With rev-vdW-DF2, we obtain for an ordered monolayer of the carboxylic acid C7HF5O2 (R-COOH → RCOO* + H*, R = pentafluorophenyl, H* on a surface anion) on bare (0001)-oriented α-Al2O3 substrate (3.41 molecules/nm², 2 per cell) (remark: not checked against measurements) a SAM formation energy per molecule vs the unfunctionalized surface and gas-phase precursor (negative if exothermic) of -2.74 eV and a monolayer formation energy per unit area from the uncoated surface and the gas (negative if favourable) of -9.3 eV/nm².
Calculations on an ordered monolayer of the phosphonic acid C18H39O3P (R-PO(OH)2 → RPO3H* + ½ H2, R = octadecyl) on pristine (0001) facet of Co (3.81 molecules/nm², 1 per cell) with r²SCAN+rVV10 on rev-vdW-DF2 geometries (remark: not checked against measurements) yield a SAM formation energy per molecule vs the unfunctionalized surface and gas-phase precursor (negative if exothermic) of -3.31 eV and a surface work function prior to functionalisation of 5.12 eV.
Calculations on an ordered monolayer of the sulfonic acid C8H18O3S (R-SO3H → RSO3* + H*, R = octyl, H* on a surface anion) on bare tetragonal SrTiO3(001), SrO-ended (4.95 molecules/nm², 3 per cell) with BEEF-vdW on rev-vdW-DF2 geometries (remark: not checked against measurements) yield a SAM formation energy per molecule vs the unfunctionalized surface and gas-phase precursor (negative if exothermic) of -2.66 eV.
Calculations on an ordered monolayer of the carboxylic acid C13H23F3O2 (R-COOH → RCOO* + ½ H2, R = 12,12,12-trifluorododecyl) on bare (100) surface of TiN (3.2 molecules/nm², 2 per cell) with optB88-vdW on rev-vdW-DF2 geometries (remark: not checked against measurements) yield a SAM formation energy per molecule vs the unfunctionalized surface and gas-phase precursor (negative if exothermic) of -3.74 eV.
Calculations on an ordered monolayer of the thiol C11H25NS (R-SH → RS* + ½ H2, R = 11-aminoundecyl) on pristine (111) facet of Ag (4.63 molecules/nm², 1 per cell) with optB88-vdW on rev-vdW-DF2 geometries (remark: not checked against measurements; without the metal adatoms that real thiolates bind) yield a SAM formation energy per molecule vs the unfunctionalized surface and gas-phase precursor (negative if exothermic) of -2.09 eV.
With rev-vdW-DF2, we obtain for an ordered monolayer of the thiol C11H22S (R-SH → RS* + ½ H2, R = undec-10-enyl) on pristine (110) facet of Ta (4.35 molecules/nm², 1 per cell) (remark: not checked against measurements) a SAM formation energy per molecule vs the unfunctionalized surface and gas-phase precursor (negative if exothermic) of -3.59 eV, a monolayer formation energy per unit area from the uncoated surface and the gas (negative if favourable) of -15.6 eV/nm² and a surface work function prior to functionalisation of 4.98 eV.
Calculations on an ordered monolayer of the thiol C12H26S (R-SH → RS* + H*, R = dodecyl, H* on a surface anion) on bare hex-La2O3(0001) (3.74 molecules/nm², 2 per cell) with BEEF-vdW on rev-vdW-DF2 geometries (remark: not checked against measurements; includes a rearrangement of the surface) yield a SAM formation energy per molecule vs the unfunctionalized surface and gas-phase precursor (negative if exothermic) of -1.86 eV.
Calculations on an ordered monolayer of the phosphonic acid C8H19O3P (R-PO(OH)2 → RPO3* + H2, R = octyl) on pristine (111) facet of Rh (3.22 molecules/nm², 1 per cell) with r²SCAN+rVV10 on rev-vdW-DF2 geometries (remark: not checked against measurements) yield a SAM formation energy per molecule vs the unfunctionalized surface and gas-phase precursor (negative if exothermic) of -1.60 eV and a surface work function prior to functionalisation of 5.25 eV.